D1a Ni4W / HSE06 hybrid DFT / E_f: 0.06 eV/atom
rhombohedral Ni2PtGe4 (space group R-3m) / vdW-DF2 (remark: doubtful: it includes the strain energy of another functional's geometry) / E_f: 0.05 eV/atom
Ba2Ir2CoRhB4 (space group C222) / PET-OMat-S (machine-learned potential) / E_f: -0.43 eV/atom
orthorhombic ordered Ba0.5Sr0.5 (space group Cmmm) / r2SCAN meta-GGA / E_f: 0.00 eV/atom
hexagonal Al5Ti (space group P6_322) / MS2 (remark: doubtful: it includes the strain energy of another functional's geometry) / E_f: -0.19 eV/atom
trigonal PbGeSi4 (space group P3m1) / GGA-PBEsol / E_f: 0.23 eV/atom
KAgSe (space group P63/mmc) / r2SCAN meta-GGA / E_f: -0.82 eV/atom
KMg4Sb3 (space group P4/mmm) / r2SCAN meta-GGA / E_f: -0.59 eV/atom
MgAu3B (space group Pm-3m) / LAK / E_f: 0.10 eV/atom
orthorhombic AlAg4 (space group Immm) / SevenNet-l3i5 (machine-learned potential) / E_f: -0.04 eV/atom
CaTi2N3 (space group Immm) / GGA-PBEsol / E_f: -1.64 eV/atom
orthorhombic Pt2PdCs2Se4 (space group Fmmm) / r2SCAN meta-GGA / E_f: -0.86 eV/atom